Simulation summary

tetragonal Ge2 Hf1 O6 [P4<sub>2</sub>/mnm] by HSE06 hybrid DFT → theoretical bandgap energy 4.46 eV